Computed values

| Crystal | Space group | Theory | CBM effective mass [m₀] |
|---|---|---|---|
| GaCd₂AgTe₄ | Pmn2₁, No. 31 | HSE06 hybrid DFT | 0.10 |